Calculated properties

At the r2SCAN ΔSCF on r2SCAN+rVV10 geometries level, a C atom (bonded to H, N and C; one of 2 alike) of intact adsorbed pyridine on dehydrated a-SiO2 surface carrying free OH groups (1.4 per nm²) alongside strained, exposed Si atoms (0.69 nm⁻² coverage) (remark: not checked against measurements; one small patch, and a learned potential made the glass; the surface is metastable, as it has a lower form; less sure, as electrons probably drifted into a level that the hole pulls down) shows a core-level C 1s binding-energy shift (relative to C bonded to H, N and C in gaseous pyridine) of 1.36 eV and a final-state (screening) part of the C 1s shift (relative to C bonded to H, N and C in gaseous pyridine) of -0.89 eV.